transition-state theory on rev-vdW-DF2//r2SCAN+rVV10 run on amorphous SiO2 slab carrying 4.1 F atoms per nm² of surface, etch step (*O)SiF3 + CF2(g) → SiF3-CF2-*O (CF2 inserting into the Si-O back bond; once the site has reacted with 2 HF), pre-reaction Si–F 1.56/1.57/1.57 Å, Si–O 1.60 Å at the reacting Si, 1.60 Å bond cleaved, 1.45 nm² in-plane cell (remark: r2SCAN+rVV10 missed its lab check on barriers; one patch of a glass that a learned potential made; one site of one small amorphous model; the surface is metastable, as it has a lower form) finished: base-10 logarithm of the reaction rate in s⁻¹ per unoccupied site, starting from the gaseous reactant at 1 Torr and 25 °C = -11.7, base-10 logarithm of the reaction rate in s⁻¹ per unoccupied site, starting from the gaseous reactant at 1 Torr and 250 °C = -6.8, base-10 logarithm of the reaction rate in s⁻¹ per unoccupied site, starting from the gaseous reactant at 1 Torr and 600 °C = -4.1, log10 of the rate constant in s⁻¹ for reaction from the adsorbed state at 25 °C = -5.2, log10 of the rate constant in s⁻¹ for reaction from the adsorbed state at 250 °C = 0.9